Calculated properties

HISS gives an Al dopant on a Ga site paired with an O-site vacancy in ZnGaInO4 (P2/m) (cation-ordered cell, O site with 1 Ga + 3 In neighbours and average bond length 2.15 Å, M = 0 μB at charge +2, M = 1 μB at charge +1) (remark: one charge is never the lowest (negative U); the pair isn't bound at some charges; such values missed their lab check) a reorganisation energy λ for q = +2, starting at the q = +1 equilibrium geometry of 1.15 eV, a mean number of phonons emitted (Huang–Rhys factor) on relaxing in charge state +2 from the charge +1 geometry of 42, an effective harmonic phonon energy of the q = +2 potential energy curve in the +2/+1 configuration coordinate diagram of 23 meV, an effective harmonic phonon energy of the q = +1 potential energy curve in the +2/+1 configuration coordinate diagram of 22 meV and a luminescence band width at 0 K for capture of a hole by the defect with charge +1 of 0.47 eV.
r2SCAN gives an Au interstitial defect in m-HfO2 (total spin moment of 0 μB in the +3 charge state and 1 μB in the +2 charge state) (remark: one charge is never the lowest (negative U); such values missed their lab check) a reorganisation energy λ for q = +3, starting at the q = +2 equilibrium geometry of 1.15 eV, a mean number of phonons emitted (Huang–Rhys factor) on relaxing in charge state +3 from the charge +2 geometry of 23, an effective harmonic phonon energy of the q = +3 potential energy curve in the +3/+2 configuration coordinate diagram of 43 meV, a reorganisation energy λ for q = +2, starting at the q = +3 equilibrium geometry of 1.29 eV, a mean number of phonons emitted (Huang–Rhys factor) on relaxing in charge state +2 from the charge +3 geometry of 29 and an effective harmonic phonon energy of the q = +2 potential energy curve in the +3/+2 configuration coordinate diagram of 40 meV.
DD-r2SCAN gives interstitial vanadium (V, which isn't a vacancy) in zinc-blende SiGe (F-43m) (an ordered alloy, net spin 4 μB at charge +1 and 3 μB at charge 0, in a metastable form at charge 0) (remark: a lower electronic state was found; such values missed their lab check) a reorganisation energy λ for q = +1, starting at the q = 0 equilibrium geometry of 0.06 eV, a mean number of phonons emitted (Huang–Rhys factor) on relaxing in charge state +1 from the charge 0 geometry of 2.9, an effective harmonic phonon energy of the q = +1 potential energy curve in the +1/0 configuration coordinate diagram of 20 meV, an effective harmonic phonon energy of the q = 0 potential energy curve in the +1/0 configuration coordinate diagram of 17 meV and a luminescence band width at 0 K for capture of a hole by the defect with charge 0 of 0.09 eV.
HSE06 gives a Fe interstitial defect in α-quartz SiO2 (total spin moment of 4 μB in the 0 charge state and 3 μB in the -1 charge state) (remark: such values missed their lab check) a reorganisation energy λ for q = 0, starting at the q = -1 equilibrium geometry of 1.49 eV and a reorganisation energy λ for q = -1, starting at the q = 0 equilibrium geometry of 1.14 eV.
r2SCAN predicts that a Be dopant on a C site in 4H-SiC (cubic-like C lattice site (k), N↑ − N↓ = 0 at charge +2 and 1 at charge +1 (moments in μB), local-minimum but not lowest-energy structure at charge +1) (remark: it has rearranged away from the named sites; one charge is never the lowest (negative U); such values missed their lab check) has a reorganisation energy λ for q = +2, starting at the q = +1 equilibrium geometry of 0.50 eV, a mean number of phonons emitted (Huang–Rhys factor) on relaxing in charge state +2 from the charge +1 geometry of 12, an effective harmonic phonon energy of the q = +2 potential energy curve in the +2/+1 configuration coordinate diagram of 37 meV, a reorganisation energy λ for q = +1, starting at the q = +2 equilibrium geometry of 0.48 eV, a mean number of phonons emitted (Huang–Rhys factor) on relaxing in charge state +1 from the charge +2 geometry of 12 and an effective harmonic phonon energy of the q = +1 potential energy curve in the +2/+1 configuration coordinate diagram of 36 meV.
HSE06 predicts that an O interstitial defect in beta-Si3N4 (spin magnetic moments of 1 and 0 μB in charge states +1 and 0, respectively, metastable in charge state 0) (remark: such values missed their lab check) has a reorganisation energy λ for q = +1, starting at the q = 0 equilibrium geometry of 0.92 eV, a mean number of phonons emitted (Huang–Rhys factor) on relaxing in charge state +1 from the charge 0 geometry of 13, an effective harmonic phonon energy of the q = +1 potential energy curve in the +1/0 configuration coordinate diagram of 61 meV, a reorganisation energy λ for q = 0, starting at the q = +1 equilibrium geometry of 1.11 eV, a mean number of phonons emitted (Huang–Rhys factor) on relaxing in charge state 0 from the charge +1 geometry of 15 and an effective harmonic phonon energy of the q = 0 potential energy curve in the +1/0 configuration coordinate diagram of 67 meV.
r2SCAN predicts that a Ga-site vacancy in wurtzite GaN (total spin moment of 2 μB in the -1 charge state and 1 μB in the -2 charge state) (remark: such values missed their lab check) has a reorganisation energy λ for q = -1, starting at the q = -2 equilibrium geometry of 0.33 eV, a mean number of phonons emitted (Huang–Rhys factor) on relaxing in charge state -1 from the charge -2 geometry of 7.2, an effective harmonic phonon energy of the q = -1 potential energy curve in the -1/-2 configuration coordinate diagram of 33 meV, a reorganisation energy λ for q = -2, starting at the q = -1 equilibrium geometry of 0.34 eV, a mean number of phonons emitted (Huang–Rhys factor) on relaxing in charge state -2 from the charge -1 geometry of 6.9 and an effective harmonic phonon energy of the q = -2 potential energy curve in the -1/-2 configuration coordinate diagram of 36 meV.
DD-r2SCAN predicts that Al on Si's site next to a vacancy of Si in diamond cubic Si (Fd-3m) (net spin 2 μB at charge -1 and 1 μB at charge -2) (remark: the spin is unsure; it has rearranged away from the named sites; such values missed their lab check) has a reorganisation energy λ for q = -1, starting at the q = -2 equilibrium geometry of 0.06 eV, a mean number of phonons emitted (Huang–Rhys factor) on relaxing in charge state -1 from the charge -2 geometry of 5.1, an effective harmonic phonon energy of the q = -1 potential energy curve in the -1/-2 configuration coordinate diagram of 12 meV, a reorganisation energy λ for q = -2, starting at the q = -1 equilibrium geometry of 0.13 eV, a mean number of phonons emitted (Huang–Rhys factor) on relaxing in charge state -2 from the charge -1 geometry of 6.8 and an effective harmonic phonon energy of the q = -2 potential energy curve in the -1/-2 configuration coordinate diagram of 19 meV.